First-principles data

compound & space group & system & theory & electron affinity χ [eV] \\
\hline
KHS & P21/m & (010) surface, 12.2 Å film & revPBE & 1.51 \\